When a rutile TiO2 supercell (8 formula units) containing 1 oxygen vacancy and 2 Al substituting for Ti (lowest-energy configuration found, (110) film coherently strained to MoO2, space group P1) is calculated with GGA-PBEsol (remark: not checked against measurements; the film keeps a shear from its dopants' order), the strain imposed on the film's plane through the basal lattice constant (positive if tensile) is 6.54 % and the strain imposed on the film's plane through lattice constant c (positive if tensile) is -5.91 %. When a rutile TiO2 supercell (8 formula units) containing 1 oxygen vacancy and 1 Mg substituting for Ti (lowest-energy configuration found, (101) film coherently strained to MoO2, space group P1) is calculated with LDA (remark: not checked against measurements; for one orientation of the dopants; the film keeps a shear from its dopants' order), the strain imposed on the film's plane through the basal lattice constant (positive if tensile) is 5.46 % and the strain imposed on the film's plane through lattice constant c (positive if tensile) is -6.57 %. We ran GGA-PBEsol on a rutile TiO2 supercell (8 formula units) containing 1 oxygen vacancy and 2 Ga substituting for Ti (lowest-energy configuration found, (110) film coherently strained to IrO2, space group P1) (remark: not checked against measurements; for one orientation of the dopants; the film keeps a shear from its dopants' order) and found that its strain imposed on the film's plane through the basal lattice constant (positive if tensile) is -2.65 % and its strain imposed on the film's plane through lattice constant c (positive if tensile) is 6.28 %.